rev-vdW-DF2 predicts that the (101) surface of ZnSe (P4_2/mnm) (film 10.4 angstroms in thickness) has a calculated band-gap energy of 1.80 eV. As measured, bulk ZnSe (F-43m) has a band gap of 2.6 eV (300 K).
hybrid DFT (HSE06) predicts that La substituting for Y in YSc2Al (P4/mmm) (1 in 8) has a substitutional energy of 0.18 eV.
HSE12 predicts that the (11-20) surface of InCuAg4 (P3m1) (film 4.4 angstroms in thickness) (remark: doubtful) has a DOS within ~0.2 eV of EF of 0.237 states/eV per atom.
DFT (r2SCAN) predicts that the (110) surface of ZnFeTi4 (P4/mmm) (film 8.3 angstroms in thickness) has a DOS within ~0.2 eV of EF of 0.811 states/eV per atom, an electron spin polarization in an energy window around EF of -0.29 % and a maximum local spin moment of 1.377 μB.
DFT (PBEsol) gives Ba2SiTe4 (Ama2) a calculated band-gap energy of 1.14 eV.
hybrid DFT (HSE06) predicts that a Ga atom occupying an Al lattice site in rhombohedral AlLaO3 (site fraction 1/8) has a calculated largest energy gap near the Fermi level of 5.468 eV and a calculated ε(lowest unoccupied) − ε(highest occupied) of 5.468 eV. When undoped AlLaO3 (perovskite, R-3c) is measured, the band gap is 5.6 eV.
DFT (PBEsol) predicts that KMgCsTe2 (C2/m) has a calculated band-gap energy of 1.59 eV.
DFT (r2SCAN) gives a vanadium atom occupying a Nb lattice site (site 2 of 2) in α-Nb2C (Pnma) (site fraction 1/16) a lattice parameter a of 10.91 Å, a unit-cell edge length b of 3.082 Å, a length of lattice vector c of 4.956 Å, an average distance from the dopant site to its 3 nearest neighbors of 2.104 Å and a volume change per atom of -1.369 %.
DFT (PBEsol) predicts that C14 Co2Ta has a DOS within ~0.4 eV of EF of 1.415 states/eV per atom and a maximum local spin moment of 0.000 μB.
DFT (r2SCAN) predicts that Ga7In2BN10 (P1) has an average volume per atom of 11.5 A^3/atom.
hybrid DFT (HSE06) gives AgAlSiTeSe3 (P1) a calculated band-gap energy of 2.74 eV.
DFT (LDA) gives a sheet of Sb3Se4 (C2/m) (2 layers) a WF of 4.60 eV.
HSE06+D3 predicts that a sheet of SbSeCl (R-3m) (2 layers) has a calculated band-gap energy of 1.85 eV.
HISS gives a Ru atom occupying a Nb lattice site in Nb2O5 (P-1) (site fraction 1/8) a calculated largest energy gap near the Fermi level of 3.372 eV, a calculated ε(lowest unoccupied) − ε(highest occupied) of 3.372 eV, a net μ_spin per cell of 3 μB and a maximum local spin moment of 1.534 μB. As measured, undoped Nb2O5 (phase not stated) has a band gap of 3.4 eV (approximate).
DFT (PBEsol) predicts that Cu3Ag (P4/nmm) has a DOS within ~0.2 eV of EF of 0.294 states/eV per atom.
DFT (r2SCAN) gives the (100) surface of α-V2O5 (Pmmn) (8.8 Å film) a VBM depth below vacuum of 7.54 eV.
DFT (r2SCAN) predicts that a neutral Rh-on-Au antisite in Cu2AuRh (P4/mmm) (supercell of 32 atoms) has a mean outward NN displacement Δr around the defect of -0.029 Å and a maximum atomic displacement in the host lattice of 0.030 Å.
DFT (LDA) gives Bi substituting for Cd (site 4 of 4) in Cd6SeTe5 (R3) (1 in 12) a calculated largest energy gap near the Fermi level of 0.482 eV and a calculated ε(lowest unoccupied) − ε(highest occupied) of 0.000 eV.
hybrid DFT (HSE06) predicts that a Nb atom occupying a Sn lattice site in dolomite-type BaB2SnO6 (site fraction 1/4) has a calculated largest energy gap near the Fermi level of 3.488 eV, a calculated ε(lowest unoccupied) − ε(highest occupied) of 2.143 eV, a net μ_spin per cell of 1 μB and a maximum local spin moment of 0.786 μB.
DFT (PBEsol) predicts that the (100) surface of SmScO3 (Pnma) (8.6 Å film) has a WF of 4.89 eV.
r2SCAN+D3(BJ) gives a sheet of InS (R-3m) (3L) a calculated direct band gap of 1.549 eV. In experiments on bulk InS (β, orthorhombic), the smallest direct gap is 2.58 eV.
DFT (r2SCAN) predicts that an In atom occupying an Au lattice site in Au2Nb (P6/mmm) (site fraction 1/18) has a DOS within ~0.4 eV of EF of 0.519 states/eV per atom.
hybrid DFT (HSE06) gives a Pd atom occupying a Rh lattice site (site 1 of 3) in AgRh4Sr2Sb3 (P-4m2) (site fraction 1/16) (remark: doubtful: it includes the strain energy of another functional's geometry) a substitutional energy of 0.19 eV.
N12 gives InAgMgCaSe4 (I-4) a bulk modulus B of 43 GPa.
PET-OMat-S (machine-learned potential) gives the (110) surface of Cu3NiSc4 (P4/mmm) (film 11.2 angstroms in thickness) a surface energy of 1.15 J m⁻².
DFT (r2SCAN) predicts that Rb3KTe2Br8I4 (Pm) has a ΔHf of -1.21 eV/atom.
r2SCAN+rVV10 gives Pb substituting for In in CaAuIn (Pnma) (12.5% Pb) a DOS within ~0.4 eV of EF of 0.431 states/eV per atom.
r2SCAN+rVV10 gives Pb substituting for Li (site 2 of 5) in Li4TeO5 (P-1) (1 in 16) a calculated largest energy gap near the Fermi level of 2.240 eV and a calculated ε(lowest unoccupied) − ε(highest occupied) of 0.000 eV.
hybrid DFT (HSE06) gives substitutional Re in Ta (Im-3m) (site fraction 1/32) a DOS within ~0.4 eV of EF of 1.010 states/eV per atom.
DFT (PBEsol) predicts that a Cd atom occupying a Mg lattice site (next to 12 Co, 3 Mg and 1 Nb) in Co8NbMg3 (P3m1) (site fraction 1/9) has a substitutional energy of 0.39 eV.
rev-vdW-DF2 gives a (100) film of GaAuCa (roughly 8 angstroms thick, using the ordered phase's crystallographic axes, outermost calcium atoms replaced by strontium) a WF of 2.65 eV.
DFT (r2SCAN) gives a Mg atom occupying an Ag lattice site in Ga2AuAgSe4 (I-4) (site fraction 1/5) a substitutional energy of -1.21 eV.